Simulation summary

| Formula | Symmetry | Case | Method | Result |
|---|---|---|---|---|
| RuCo2GeSi2 | P4mm | (110) facet, 4.1 Å film | PBEsol | magnetic moment 0.00 μB/atom |
| CsGaO2 | C2/m | - | r2SCAN | elastic-constant Debye temperature T_D 360.8 K |
| ZnGeO3 | Pnma | Pb substituting for Ge, 1 in 8 | r2SCAN+rVV10+SOC | substitutional energy 3.72 eV |
| Mg2Sc2Pt3 | R-3m | (10-11) facet, 11.6 Å film | SevenNet-0 (machine-learned potential) | surface energy per unit area 1.26 J/m^2 |